Simulation summary

HISS gives an interstitial O<sub>2</sub> molecule in a-GaZnO with Ga:Zn = 2:1 (remark: a learned potential made the glass; not checked against measurements, and a related check on crystals missed) a standard deviation over sites beside voids of the transition level (0/-2) of 0.33 eV, a standard deviation over sites beside voids of the transition level (0/-1) of 0.51 eV and a standard deviation over sites beside voids of the transition level (-1/-2) of 0.37 eV.